Q: What does r2SCAN+rVV10 give for LiRuCl2F4 [P-421m]?
A: The average on-site plus induced spin moment μs per Ru is 3 μ_B.

Q: What does r2SCAN+U+rVV10 give for ScInCrCl6 [C2]?
A: The average on-site plus induced spin moment μs per Cr is 4 μ_B.